Calculated properties

Crystal	Case	Method	Remark	Core-level Ni 2p3/2 binding-energy shift (relative to the substrate's own line) [eV]	Initial-state part of the Ni 2p3/2 shift (relative to the substrate's own line) [eV]	Final-state (screening) part of the Ni 2p3/2 shift (relative to the substrate's own line) [eV]
bare NiSi(010), in the setting Pnma, whose b is the shortest axis	surface Ni atom (bonded to H and 4 Si, and to Si of the adsorbate; 0.2 Å above the adsorbate-free surface's top heavy atom; one of 2 alike) beside intact adsorbed Si2H6, coverage 0.89 per nm²	r2SCAN ΔSCF on r2SCAN+rVV10 geometries	its lab check passed, but had no case like this; the thin slab distorts; the surface is metastable, as it has a lower form; at best metastable, as a reacted form is lower	-0.27	-0.26	-0.01